{"compound": "Sc2Ti3TaN6", "space_group": "C2/m", "method": "r2SCAN", "ε″ (interband, 0.5 eV)": 156, "ε″ (interband, 0.75 eV)": 57, "ε″ (interband, 1 eV)": 19, "ε″ (interband, 1.25 eV)": 9.2, "ε″ (interband, 1.5 eV)": 5.5, "ε″ (interband, 2 eV)": 2.7}
{"compound": "V2InC", "space_group": "P63/mmc", "method": "r2SCAN", "ε″ (interband, 3 eV)": 15, "ε″ (interband, 5 eV)": 12}
{"compound": "WRh2Pd", "space_group": "Pmmn", "method": "r2SCAN", "ε″ (interband, 3 eV)": 35, "ε″ (interband, 5 eV)": 9.7}
{"compound": "BaSrIn", "space_group": "I4mm", "method": "r2SCAN", "ε″ (interband, 3 eV)": 5.7, "ε″ (interband, 5 eV)": 3.2}